First-principles data

Al3N2As [Cmc21] / MACE-MPA-0 (machine-learned potential) / formation energy per atom: -0.96 eV/atom